Computed values

According to rev-vdW-DF2, the band of the symmetric Mo-O stretch of O bonded to Mo (one mode per cell) at the reacting site after the step O-H* + MoO2Cl2 → O-MoO2Cl* + HCl on Si(100)-(2×1) surface made up of H–Si–Si–OH dimers with all OH groups on one side of the row (cell covering 1.2 square nanometres) (remark: the product may have lower forms) has a harmonic wavenumber of 976 cm⁻¹.
At the optB88-vdW//rev-vdW-DF2 level, the elementary step RhH(PF3)2* → Rh(PF3)2* + H* at the Al/Rh-terminated (110) surface of RhAl (remark: the same calculation in rev-vdW-DF2 missed its lab check) shows an E_TS − E_IS, with the adsorbed reactant as initial state of 0.08 eV.
According to B2GP-PLYP-D3(BJ)//ωB97X-D3(BJ), the gas-phase ion-pair formation e⁻ + MoS3 → MoS2⁺ + S⁻ + e⁻ (remark: not checked against measurements; the double hybrid and the other functionals disagree; spin-contaminated) has a thermochemical threshold at 0 K of 11.16 eV.
According to transition-state theory on r²SCAN+rVV10, C6H6 adsorbed on bare Cu(111) (0.88 nm² cell) has an Arrhenius E_a for molecular desorption at 250 °C of 0.70 eV, a log10 of the pre-exponential for desorption of the adsorbed molecule without reaction, in s⁻¹, at 250 °C of 14.9, a base-10 logarithm of the rate constant for desorption of the intact molecule in s⁻¹ at 150 °C of 6.5, a base-10 logarithm of the rate constant for desorption of the intact molecule in s⁻¹ at 250 °C of 8.2, a base-10 logarithm of the rate constant for desorption of the intact molecule in s⁻¹ at 350 °C of 9.2 and a base-10 logarithm of the rate constant for desorption of the intact molecule in s⁻¹ at 450 °C of 10.0.
At the rev-vdW-DF2 level, the CCHC(C)CO adsorbate on Ru(10-11) shows a shortest C-Ru distance (adsorbate C, surface Ru) of 2.08 Å, a length of the longest C-C bond within the adsorbed species of 1.52 Å, a C–H bond length in the adsorbate of 1.09 Å and a C–O bond length in the adsorbate of 1.21 Å.
According to rev-vdW-DF2, Cl(ads) on Rh(211) predosed with O to 7.5 atoms per nm² (1.07 nm² of surface per periodic cell) has a net charge of the adsorbed species by Bader analysis of -0.33 e, a Δφ on adsorption of 0.23 eV and a highest adsorbate normal-mode frequency (harmonic approximation) of 259 cm⁻¹.
At the HSE06 level, polar orthorhombic (Pca21) HfO2 with Sn on 3.12% of the cation sites and uncompensated vacancies on 3.12% of the O sites (stress-free, one quasi-random Hf31SnO62 cell) (remark: not checked against measurements) shows an ε_r^S (static, mean) of 21.5, an average ion-clamped dielectric constant ε_∞ of 4.67, a static dielectric constant along the long a axis at fixed strain of 19.3, a static dielectric constant along b at fixed strain of 22.4 and an ε_c at fixed strain (static, polar axis) of 22.9.
According to r²SCAN+rVV10, a free-standing (001) film of 6 cation layers cut from tetragonal (P42/nmc) Hf0.5Zr0.5O2 (indexed on a 3.6 × 3.6 × 5.2 Å cell, Hf and Zr in alternate planes, with 1 HF taken up on each face per 26 Å² cell) (remark: not checked against measurements) has a relative energy of the parent bulk polymorph, referenced to bulk monoclinic P21/c of 94.5 meV per cation.